DFT results

Ba2Sr4MgIn (space group P4mm); HISS+SOC (remark: doubtful: it includes the strain energy of another functional's geometry); energy of mixing from BaSr2Mg and BaSr2In in the P4mm structure: -7.766 meV/atom
Ba4Sr8Mg3In (space group I4mm); DFT-r2SCAN (remark: doubtful); energy of mixing from BaSr2Mg and BaSr2In in the P4mm structure: -4.755 meV/atom